crystal	symmetry	functional	result
Co3La2SrO9	P-1	r2SCAN+U	average Sr Bader charge 1.62 e; average La Bader charge 2.17 e; average Co Bader charge 1.67 e; average O Bader charge -1.22 e
GaIr2Mg	P4/mmm	r2SCAN	λ at the reflectance dip 720 nm; reflectivity at the dip wavelength 41 %